Formula	System	Theory	Remark	Result
thermal ALD of NiAl on Al-terminated NiAl(100) from Ni(CH2CHCH2)Cp, then Al(CH3)3, then H2	doses: 10 Pa for 2 s then 100 Pa for 10 s then 100 Pa for 10 s, with 5 s purges	a mean-field microkinetic model on RPBE//rev-vdW-DF2 (worse than guessing on published processes)	this model missed its lab check; growth from the precursor alone may be false; the precursor already loosens a ligand as it lands; the model has no sink for the precursor's carbon, so any that stays limits growth; saturation is unsure, as dense layers rebuild the surface; no growth of NiAl; that may be false, as this functional puts deposition too far uphill	net growth per cycle (GPC) of Al at 100 °C 0.00 atoms/nm²; net growth per cycle (GPC) of Ni at 100 °C 0.00 atoms/nm²
thermal ALD of Ni2Al3 on Al-terminated Ni2Al3(10-11) from NiCp(NO), then AlI3, then H2	doses: 10 Pa for 2 s then 100 Pa for 10 s then 100 Pa for 10 s, with 5 s purges	a mean-field microkinetic model on rev-vdW-DF2 (worse than guessing on published processes)	this model missed its lab check; growth from the precursor alone may be false; the model has no sink for the precursor's carbon, so any that stays limits growth; saturation is unsure, as dense layers rebuild the surface; no growth of Ni2Al3, with solid C favoured; that may be false, as this functional puts deposition too far uphill	net growth per cycle (GPC) of Al at 300 °C 0.00 atoms/nm²; net growth per cycle (GPC) of Ni at 300 °C 0.00 atoms/nm²; net growth per cycle (GPC) of Al at 400 °C 0.00 atoms/nm²; net growth per cycle (GPC) of Ni at 400 °C 0.00 atoms/nm²